Computed values

[r2SCAN+D3(BJ)] Rb2RhF6 in P-3m1, (11-20) surface, 8.8 Å film (remark: doubtful: it includes the strain energy of another functional's geometry): γ_surf = 0.45 J/m^2
[WC] Y2Se3 in R-3c, (10-11) surface, 11.7 Å film (remark: doubtful: it includes the strain energy of another functional's geometry): γ_surf = 0.83 J/m^2
[LDA] Ta2W3Si10(100) surface in No. 12, 12.5 Å film (remark: doubtful: it includes the strain energy of another functional's geometry): γ_surf = 2.60 J/m^2
[PET-OMAD-S (machine-learned potential)] NbPd2(010) surface in No. 71, 5.9 Å film: γ_surf = 2.45 J/m^2
[r²SCAN] IrCu3(100) surface in No. 129, 8.0 Å film: γ_surf = 2.10 J/m^2
[r2SCAN+rVV10] V5Ir(100) surface in No. 65, 6.4 Å film: γ_surf = 3.26 J/m^2
[MACE-MPA-0 (machine-learned potential)] Pd2AuAg2In2(100) surface in No. 12, 4.6 Å film: γ_surf = 0.78 J/m^2
[HSE06] Rh3Ga(111) surface in No. 221, 6.6 Å film (remark: doubtful: it includes the strain energy of another functional's geometry): γ_surf = 1.60 J/m^2
[r²SCAN] BaZrO3(11-20) surface in No. 167, 8.9 Å film: γ_surf = 1.34 J/m^2
[r2SCAN+SOC] Mg3PtAu2 in P4/mmm, (101) surface, 12.1 Å film (remark: doubtful: it includes the strain energy of another functional's geometry): γ_surf = 1.30 J/m^2
[HSE06] CaIrIn4 in Pmma, (001) surface, 14.9 Å film (remark: doubtful: it includes the strain energy of another functional's geometry): γ_surf = 0.96 J/m^2
[r2SCAN+D3(BJ)-ATM+SOC] V2CSn MAX phase(11-20) surface, 7.7 Å film (remark: doubtful: it includes the strain energy of another functional's geometry): γ_surf = 2.31 J/m^2
[r2SCAN+SOC] LaN2(110) surface in No. 225, 8.1 Å film: γ_surf = -2.11 J/m^2
[r2SCAN+SOC] Pd8Au2Te(110) surface in No. 12, 11.6 Å film (remark: doubtful: it includes the strain energy of another functional's geometry): γ_surf = 1.48 J/m^2
[HSE06] Ti4SiC2S in P-6m2, (11-20) surface, 4.6 Å film (remark: doubtful: it includes the strain energy of another functional's geometry): γ_surf = 2.41 J/m^2
[HSE06] TaNb2VN4 in P-6m2, (11-20) surface, 4.3 Å film (remark: doubtful: it includes the strain energy of another functional's geometry): γ_surf = 3.35 J/m^2
[PBEsol] L12 TaCo3 in Pm-3m, (311) surface, 6.5 Å film: γ_surf = 3.38 J/m^2
[PBEsol] ZrIr2 in I41/amd, (001) surface, 18.5 Å film: γ_surf = 2.67 J/m^2
[PET-OMat-S (machine-learned potential)] Ta4NbC4 in I4/m, (001) surface, 4.4 Å film: γ_surf = 1.85 J/m^2
[PBEsol] BaPt2In(11-20) surface in No. 166, 6.9 Å film: γ_surf = 0.95 J/m^2
[PET-OMAD-S (machine-learned potential)] TiSiSb(100) surface in No. 129, 5.4 Å film: γ_surf = 1.59 J/m^2
[PET-OMAD-S (machine-learned potential)] SrAs(100) surface in No. 71, 6.9 Å film: γ_surf = 0.62 J/m^2
[r²SCAN] SrLaCo(001) surface in No. 63, 5.9 Å film: γ_surf = 0.50 J/m^2
[PET-OMat-S (machine-learned potential)] KLiZnTe2(100) surface in No. 119, 8.7 Å film: γ_surf = 0.25 J/m^2
[r2SCAN+D3(BJ)-ATM] TiNbMo4Ru2(11-20) surface in No. 166, 11.0 Å film (remark: doubtful: it includes the strain energy of another functional's geometry): γ_surf = 2.80 J/m^2
[LDA] Ca3Zn(100) surface in No. 62, 11.8 Å film (remark: doubtful: it includes the strain energy of another functional's geometry): γ_surf = 0.90 J/m^2
[PBEsol+SOC] TaNbCrRu(110) surface in No. 99, 4.4 Å film (remark: doubtful: it includes the strain energy of another functional's geometry): γ_surf = 2.83 J/m^2
[PBEsol] CoAg3Cu2(110) surface in No. 12, 10.3 Å film: γ_surf = 1.48 J/m^2
[PBEsol] LaYS3(001) surface in No. 11, 15.6 Å film: γ_surf = 0.71 J/m^2
[HSE12s] WV2O6 in P42/mnm, (100) surface, 4.6 Å film (remark: doubtful: it includes the strain energy of another functional's geometry): γ_surf = 1.13 J/m^2
[PET-OMAD-S (machine-learned potential)] ScAu2AgGa2(11-20) surface in No. 164, 4.4 Å film: γ_surf = 1.05 J/m^2
[PBEsol+U] CrBO4(100) surface in No. 82, 4.6 Å film: γ_surf = 0.56 J/m^2